DFT results

Crystal	Symmetry	System	Method	Remark	Result
monoclinic HfO2	P21/c	C on O's site, on the O site with 3 Hf neighbours at a mean 2.08 Å, net spin 0 μB at charge +2 and 1 μB at charge +1, in a metastable form at charge +2	HISS	one charge is never the lowest (negative U); the spin is unsure; a lower electronic state was found; such values missed their lab check	relaxation energy (charge +2, from the geometry of charge +1) 1.33 eV; Huang Rhys factor (charge +2, from the geometry of charge +1) 32; effective phonon energy (charge +2, along the +2/+1 configuration coordinate) 37 meV; relaxation energy (charge +1, from the geometry of charge +2) 1.31 eV; Huang Rhys factor (charge +1, from the geometry of charge +2) 33; effective phonon energy (charge +1, along the +2/+1 configuration coordinate) 35 meV
reaction cyclo[C(CH2CH3)CH2CH2CHCH]* → EtCpH* + H* on Rh(211)	-	EtCpH: 1-ethylcyclopentadiene	harmonic transition-state theory on optB88-vdW//rev-vdW-DF2	the same calculation in rev-vdW-DF2 missed its lab check on barriers	log10 of the forward rate constant in s⁻¹ (200 °C) 11.1; log10 of the forward rate constant in s⁻¹ (300 °C) 11.4; log10 of the forward rate constant in s⁻¹ (400 °C) 11.6; log10 of the backward rate constant in s⁻¹ (300 °C, per site at unit coverages) 6.7
gas-phase dissociative electron attachment e⁻ + pyrrolidine → NC4H8⁻ + H	-	-	r2SCAN-D4//ωB97X-D3(BJ)	not checked against measurements	thermochemical threshold energy at 0 K 3.13 eV
the reaction TiI4* → TiI3* + I* on Si-terminated C54-TiSi2(111) precovered with 17.6 Ti per nm²	-	1.36 nm² cell	rev-vdW-DF2	-	Ti-I distance in the transition state (breaking bond) 3.94 Å; magnitude of the transition state's imaginary frequency (rigid slab) 26 cm-1; zero-point correction to the forward barrier -0.01 eV
self-localized holes in the peroxide configuration (q = +2) in an amorphous In-Ga-O network with 1 In to every 2 Ga	-	on atoms within a few Å of an O site at the VBM, initially bonded to Ga (1.80 Å), In (2.13 Å) and In (2.20 Å)	HSE06 (relaxed in HSE06)	a learned potential made the glass; not checked against measurements, and a related check on crystals missed; one site in one model	effective correlation energy U -0.68 eV
Ru	P63/mmc	Zr on Ru's site at the I2 stacking fault on (0001)	r²SCAN	this method missed its lab check	change in the fault energy per 1% of sites (estimated for a dilute random solution) -29.8 mJ/m²
zb-Al0.67Sc0.33N supercell with Ca substituted at 12.5% of the cation positions and 4.17% of the N positions emptied to compensate	-	fully relaxed, single Al26Sc16Ca6N46 SQS	HSE06 on r2SCAN+rVV10 geometries	this method missed its lab check	computed band gap (counting any defect levels) 2.5 eV
LiNbO3 (lithium niobium oxide)	R3c	LiNbO3-type, (0001)[1-100] shear, other stress components relaxed	RPBE	not checked against measurements	engineering shear strain at the peak stress 10.5 %